Calculations on SiH₃(NiPr₂) adsorbed at the bare (100) facet of TiN (non-dissociative adsorption, θ = 0.86 nm⁻²) with rev-vdW-DF2 yield a shortest bond from adsorbate Si to surface N of 1.78 Å.